Simulation summary

rhombohedral KIrS2 (R-3m, rhombohedral), neutral missing K atom (V_{K}), pure-element reservoirs, 28-atom supercell | SevenNet-0 (machine-learned potential) | ΔEf 1.0 eV
monoclinic Cd2HgSe3 (P2_1, monoclinic), neutral antisite Cd on the Hg sublattice (Cd_{Hg}), pure-element reservoirs, 24-atom supercell | HSE (remark: doubtful: it includes the strain energy of another functional's geometry) | ΔEf -0.9 eV
trigonal KAgRuF6 (P312, trigonal), neutral Ag self-interstitial (Ag_{i}), pure-element reservoirs, 27-atom supercell | r2SCAN+D3(BJ) (remark: doubtful: it includes the strain energy of another functional's geometry) | ΔEf 0.8 eV
trigonal Mg3LaAl8 (P3, trigonal), neutral antisite Mg on the Al sublattice (Mg_{Al}) (site 2 of 4), pure-element reservoirs, 36-atom supercell | OFR2 (remark: doubtful: it includes the strain energy of another functional's geometry) | ΔEf 0.4 eV
tetragonal Nb2FeB2 (P4/mbm, tetragonal), neutral antisite Fe on the Nb sublattice (Fe_{Nb}), pure-element reservoirs, 30-atom supercell | MACE-MPA-0 (machine-learned potential) | ΔEf 1.7 eV
Cd5ZnSe4Te2 (Cm), neutral Se vacancy (site 1 of 4), 36-atom cell, from the pure elements | PET-OMat-S (machine-learned potential) | ΔEf 2.6 eV
tetragonal ordered ZnS0.75Te0.25 (P-4m2, tetragonal), neutral missing Te atom (V_{Te}), pure-element reservoirs, 32-atom supercell | GGA-PBEsol | ΔEf 2.7 eV
tetragonal Ba4GeP (P4/mmm, tetragonal), neutral missing Ge atom (V_{Ge}), pure-element reservoirs, 24-atom supercell | GGA-PBEsol | ΔEf 2.1 eV
orthorhombic Zr3AlC (Cmcm, orthorhombic), neutral missing C atom (V_{C}), pure-element reservoirs, 30-atom supercell | HSE (remark: doubtful: it includes the strain energy of another functional's geometry) | ΔEf 2.8 eV
BaMnP2O7 (P-1), neutral P vacancy (site 1 of 2), 44-atom cell, from the pure elements | HSE | ΔEf 12.0 eV
Y2IrNi (Fm-3m), neutral Ir vacancy, 32-atom cell, from the pure elements | r2SCAN+rVV10 | ΔEf 1.9 eV
cubic ZrNi4Ga (F-43m, cubic), neutral missing Ga atom (V_{Ga}), pure-element reservoirs, 24-atom supercell | AM05 (remark: doubtful: it includes the strain energy of another functional's geometry) | ΔEf 2.3 eV